DFT results

rev-vdW-DF2 gives the band of the bend of OH bonded to Si (mixed with the Si-O stretch of OH bonded to Si; motion of the slab's own bonds; the lower in wavenumber of 2 such; one mode per cell) at the reacting site before the step O-SiMe3* + [AlMe2(OiPr)]2 → O-Al2Me3(OiPr)2* + SiMe4 (earlier: SiMe3(NMe2) binds at O-H and loses NMe2 as HNMe2) on hydroxylated (101) face of α-cristobalite SiO₂ with 4.9 OH nm⁻² present as single silanols (1.6 nm² cell) (remark: not checked against measurements) an infrared intensity (per cell, field normal to the surface) of 0.2 km/mol.